First-principles data

formula, symmetry, system, theory, ε(0)
dicalcium stannate, "Pbam, orthorhombic", at 12 GPa, DFT (PBEsol), 10.5